DFT results

We ran HSE06 on r2SCAN geometries on an O atom (bonded to 2 Ga and 1 Zn; 3.50 Å from the defect) at an O vacancy holding two H (charge 0; as two H on metals; the missing O was bonded to 3 In and 1 Ga; nearest metals Ga at 1.9 Å, In at 2.3 Å, In at 2.4 Å, In at 2.8 Å and In at 3.6 Å) in amorphous InGaZnO4 of low density (5.53 g/cm³) (remark: such values missed their lab check; a learned potential made the glass; includes a lasting rearrangement of the glass) and found that its ¹⁷O QCC (C_Q) is 5.06 MHz.